Calculated properties

The (110) facet of β-RbCrCl3 (space group C2/m) (12.0 Å thick) was studied in GAM (remark: not the ground state), where its magnetic moment per atom equals 0.8 μB per atom.

CoCu3 (space group P-6m2) was studied in GGA-PBEsol, where its magnetic moment per atom equals 0.4 μB per atom.

The (100) facet of UAsTe (space group P4/nmm) (8.1 Å thick) was studied in r2SCAN meta-GGA, where its magnetic moment per atom equals 0.7 μB per atom.

Within HSEsol, the (100) facet of LaCo2AsN (space group Cmcm) (3.7 Å thick) is found to have a magnetic moment per atom of 0.9 μB per atom.

TaCrB4 (space group P6/mmm) was studied in HSE06 hybrid DFT, where its magnetic moment per atom equals 0.4 μB per atom.

Within GGA-PBEsol, a (100) surface slab of Co2N (ca. 8 Å thick, outermost cobalt exchanged for zinc) is found to have a magnetic moment per atom of 0.1 μB per atom.

ErS (space group Fm-3m) was studied in r2SCAN meta-GGA (remark: not the ground state), where its magnetic moment per atom equals 1.2 μB per atom.

WCo4Rh4 (space group Cm) was studied in r2SCAN-L, where its magnetic moment per atom equals 0.8 μB per atom.